First-principles data

| formula | space group | case | method | remark | result | experimental value |
|---|---|---|---|---|---|---|
| TiO2 | No. 152 | - | rSCAN | doubtful: it includes the strain energy of another functional's geometry | formation energy -3.2 eV/atom | TiO2 (phase not stated): formation enthalpy = -938.7 kJ/mol (298 K) |
| HgAc4CuGe2 | No. 166 | at the lattice parameters of LiAc4HgGe2 | GGA-PBEsol | - | computed VBM–CBM gap 0.0 eV | - |
| SnNiZr half-Heusler | - | - | MS2 | without LO-TO splitting | maximum zone-center phonon frequency (no LO-TO splitting) 236 1/cm | - |
| In2GaAlO6 | R3 | -1.6% biaxial strain in the (0001) plane | GGA-PBE | - | electron effective mass m* 0.22 m₀ | - |